PtS2 in P63mc, sheet, 2 layers
functional: HSE06+BSE
binding energy of the lowest Q = 0 exciton: 0.377 eV
photon energy of the first optically allowed exciton resonance: 1.884 eV

YFBr2 in Immm, freestanding sheet, 1 layer thick
functional: HSE06+BSE
binding energy of the lowest Q = 0 exciton: 2.153 eV
photon energy of the first optically allowed exciton resonance: 3.359 eV

SnHf3S8 in P2/m, freestanding sheet, 1 layer thick
functional: HSE06+BSE
binding energy of the lowest Q = 0 exciton: 0.796 eV
photon energy of the first optically allowed exciton resonance: 1.755 eV

MgO3 in Aea2
functional: HSE06+BSE
binding energy of the lowest Q = 0 exciton: 2.703 eV
refractive index at 589 nm including excitonic effects: 1.759

AlIn2Sb3 in Imm2, (010) face, 6.8 Å thin film
functional: HSE06+BSE
binding energy of the lowest Q = 0 exciton: 0.506 eV
photon energy of the first optically allowed exciton resonance: 0.883 eV

RbKN6 in I422
functional: G0W0+BSE
binding energy of the lowest Q = 0 exciton: 3.111 eV
photon energy of the first optically allowed exciton resonance: 6.529 eV
refractive index at 589 nm including excitonic effects: 1.605